DFT results

Compound	Symmetry	Case	Functional	Remark	Result
HfO₂(-111) (monoclinic, clean surface)	-	surface O atom (bonded to 2 Hf, and to Cl of the adsorbate; 0.1 Å above the adsorbate-free surface's top heavy atom) beside reacted Cl2 (split into Cl (on O) and Cl (on Hf)), coverage 0.76 per nm²	r²SCAN on r²SCAN+rVV10 geometries	other products may be lower; less sure, as electrons probably drifted into a level that the hole pulls down	Bader charge of O (with the core hole, counting its charge) -0.57 e
α-alumina	R-3c, No. 167	defect pair of F replacing O and a vacant Al site, charge -2, atom: O with 3 Al at 1.76 to 1.84 Å, 2.1 Å from the defect	r2SCAN	-	Bader charge of O (ground state) -1.64 e; change in the Bader charge of O (from the perfect crystal) 0.03 e
amorphous InGaZnO₄ with 6.9 OH groups/nm²	-	O atom (bonded to 2 O) of intact adsorbed O3, coverage 0.86 per nm²	r²SCAN on r²SCAN+rVV10 geometries	one small patch, and a learned potential made the glass; the surface is metastable, as it has a lower form; a bond of the surface opens	Bader charge of O (ground state) -0.06 e
dried amorphous SiO2, with strained, exposed Si and 1.4 free OH per nm²	-	surface O atom (bonded to Si, and to Zr of the adsorbate; 0.6 Å below the adsorbate-free surface's top heavy atom) beside reacted ZrCp(NMe2)3 (split into C9H17N2Zr (on O) and C2H6N (on Si)), coverage 0.69 per nm²	r²SCAN on r²SCAN+rVV10 geometries	one small patch, and a learned potential made the glass; the surface is metastable, as it has a lower form; other products may be lower	Bader charge of O (ground state) -1.49 e; Bader charge of O (with the core hole, counting its charge) -0.85 e
amorphous HfO₂ film with TiN(001) top and bottom electrodes	-	O atom (bonded to 2 Hf at 2.00 Å and 1 Ti at 2.04 Å; 2.9 Å from the defect's centre; 2.0 Å into the amorphous HfO2 from the electrode's outer plane) at O on N's site (in the electrode's outer plane) in a stack	r2SCAN	one small model of the interface; the stack has a lower, rebuilt form	Bader charge of O (ground state) -1.31 e; gain of electrons on the atom with a core hole (in the bands within about 1 eV of the Fermi level) 0.00
monoclinic gallium oxide	-	defect pair of C replacing O and a vacant O site, charge 0, on the Ga site with 4 O at 1.84 to 1.87 Å, the O site with 3 Ga at 1.84 to 1.94 Å and the O site with 4 Ga at 1.87 to 2.07 Å	r2SCAN	-	Bader charge of O (one atom 4.2 Å from the defect's centre) -1.33 e; Bader charge of Ga (one atom 4.2 Å from the defect's centre) 1.80 e; Bader charge of O (mean over 2 atoms 4.4 Å from the defect's centre) -1.31 e; Bader charge of Ga (one atom 4.5 Å from the defect's centre) 1.68 e; Bader charge of Ga (one atom 5.0 Å from the defect's centre) 1.87 e
ZrO₂(-111) (monoclinic, clean surface)	-	surface O atom (bonded to 2 Zr, and to Si of the adsorbate; 0.1 Å above the adsorbate-free surface's top heavy atom) beside reacted SiHCl3 (split into Cl2HSi (on O and Zr) and Cl (on Zr)), coverage 0.75 per nm²	r²SCAN on r²SCAN+rVV10 geometries	other products may be lower	Bader charge of O (ground state) -1.52 e; Bader charge of O (with the core hole, counting its charge) -0.89 e
bixbyite indium oxide	Ia-3, No. 206	defect pair of C replacing O and F replacing O, charge +1	r2SCAN	-	Bader charge of O (one atom 4.2 Å from the defect's centre) -1.28 e; Bader charge of O (mean over 2 atoms 5.4 Å from the defect's centre) -1.27 e; Bader charge of O (one atom 5.5 Å from the defect's centre) -1.28 e; Bader charge of In (one atom 5.6 Å from the defect's centre) 1.88 e
pristine anatase TiO₂(101)	-	surface O atom (bonded to 3 Ti; 0.6 Å below the surface's top heavy atom; one of 6 alike)	r²SCAN on r²SCAN+rVV10 geometries	-	Bader charge of O (ground state) -1.21 e; Bader charge of O (with the core hole, counting its charge) -0.77 e
pristine GaN (10-10) facet	-	O atom (in ClMoO2; bonded to Mo) of the adsorbed product of the step MoO2Cl2 → MoO2Cl* + Cl*, coverage 1.01 per nm²	r²SCAN on r²SCAN+rVV10 geometries	the product may have lower forms; less sure, as electrons probably drifted into a level that the hole pulls down	Bader charge of O (with the core hole, counting its charge) -0.48 e; adsorbate's gain of Bader electrons with the core hole (which overstates the charge transfer) 0.55
Si(100)-(2×1) with one OH and one H coadsorbed on each dimer in a non-alternating arrangement along the row	-	surface O atom (bonded to H and Si, and to Al of the adsorbate; donating an H bond to O; level with the adsorbate-free surface's top heavy atom) beside intact adsorbed AlEt3, coverage 0.85 per nm²	r²SCAN on r²SCAN+rVV10 geometries	-	Bader charge of O (ground state) -1.56 e; Bader charge of O (with the core hole, counting its charge) -0.96 e
tetragonal TiAlN₂	I4₁/amd, No. 141	O bound to the N vacancy, O next to 3 Al and 3 Ti	r2SCAN	-	Bader charge of O -1.62 e; Bader volume of O 11.3 Å³
hydroxyl-terminated MgO(111) with 13.1 bridging OH groups per square nanometer	-	O atom (in CH3O3S; bonded to S, and to 3 Mg of the surface) of the adsorbed product of the step OH* + MeSO3H → O3SMe* + H2O, coverage 1.09 per nm²	r²SCAN on r²SCAN+rVV10 geometries	the product may have lower forms	Bader charge of O (ground state) -1.46 e; Bader charge of O (with the core hole, counting its charge) -0.84 e; adsorbate's gain of Bader electrons with the core hole (which overstates the charge transfer) 0.12
hexagonal lanthanum oxide	P-3m1, No. 164	C replacing La, charge +1, on the O site with 4 La at 2.37 to 2.45 Å, atom: O with 1 C at 1.31 Å and 3 La at 2.68 to 2.98 Å, 1.3 Å from the defect	r2SCAN	-	Bader charge of O (ground state) -1.31 e; change in the Bader charge of O (from the perfect crystal) 0.05 e
(0001)-oriented wurtzite-phase ZnO, surface-hydroxylated to 5.6 bridging OH groups/nm²	-	surface O atom (bonded to 2 Zn, and to Ga of the adsorbate; 0.2 Å above the adsorbate-free surface's top heavy atom) beside the adsorbed product of the step O-GaEt2* + H2O → O-GaEt(OH)* + C2H6 (earlier: GaEt3 binds at O-H and loses Et as C2H6), coverage 0.92 per nm²	r²SCAN on r²SCAN+rVV10 geometries	the slab has an unscreened polarization field; the product may have lower forms	Bader charge of O (ground state) -1.28 e; Bader charge of O (with the core hole, counting its charge) -0.79 e
amorphous Al2O3 between TiN(001) electrodes with 5.2 more O per nm²	-	O atom (bonded to 3 Al at 1.77 to 1.90 Å; 2.4 Å from the defect's centre; 4.1 Å into the amorphous Al2O3 from the electrode's outer plane) at an O vacancy (3.8 Å into the amorphous Al2O3 from the electrode's outer plane) in a stack	r2SCAN	one small model of the interface; the stack has a lower, rebuilt form	Bader charge of O (ground state) -1.73 e; gain of electrons on the atom with a core hole (in the bands within about 1 eV of the Fermi level) 0.00